When zincblende Si0.5Ge0.5 (at a pressure of 2 GPa) is calculated with DFT (PBEsol), the directional harmonic mean hole mass ⟨1/mh*⟩⁻¹ is 0.152 mₑ.